Computed values

formula & space group & case & functional & remark & E$_f$ [eV] \\
\hline
Pd6 Sc1 Ti1 & P4/mmm & point defect Pd$_\text{Ti}^{0}$, 32-atom supercell, referenced to the pure elements & DFT (PBEsol) & doubtful & 3.1 \\